Within HSE06-D3(BJ) on r2SCAN+rVV10 geometries, a bilayer of α-In2Se3-type Ga2Te3 (fourfold side up) on α-In2Se3-type Ga2Te3 (fourfold side down) in AbBcA AcBbA stacking (site order: bottom to top, uppercase = anion) (remark: not checked against measurements; a layer's own planes slip at some shifts, so it may keep its form only by symmetry; sensitive to the layer spacing, which this method didn't relax) is found to have a relative energy ΔE (reference: AbBcA BaCcB stacking) of 189.96 meV per unit cell.